Calculated properties

| Compound | Case | Method | Remark | Smallest-magnitude principal value of the ²⁷Al hyperfine tensor [MHz] | ²⁷Al principal hyperfine constant Aii (middle in magnitude) [MHz] | Largest-magnitude principal component of A(²⁷Al) [MHz] |
|---|---|---|---|---|---|---|
| wurtzite aluminium nitride | Hf–Hf complex (Hf_Al–Hf_Al), charge -1, spin 1/2, about Cs symmetry, nucleus: Al with 4 N at 1.85 to 1.91 Å, 3.34 Å from the atom with the most spin, mean of 2 alike | HSE06 | the isotropic part lacks core polarization | 3.71 | 4.28 | 4.87 |
| sapphire (aluminum(III) oxide) | Ge–Ca complex (Ge_Al–Ca_Al), charge -1, spin 1/2, about C3 symmetry, nucleus: Al with 6 O at 1.84 to 1.99 Å, 3.51 Å from the atom with the most spin, mean of 3 alike | HSE06 | this charge is never the stable one; the isotropic part lacks core polarization | 6.66 | 7.07 | 8.88 |